First-principles data

compound & symmetry & system & theory & remark & k_L (300 K, defect conc. 1e21 cm⁻³) [W/(m K)] \\
\hline
4H-carborundum & P63mc & Pd incorporated on the C sublattice, 4H polytype, hexagonal (h) C site, charge +2, no free-carrier scattering, averaged over directions & PBEsol (partly with r2SCAN force constants) + T-matrix and Boltzmann transport & the same calculation in r2SCAN missed its lab check on dopants that give free carriers; the defect's scattering is probably a little low; rough, as it's largely extrapolated to long waves; from a small supercell, whose images affect the defect strongly & 36.0 \\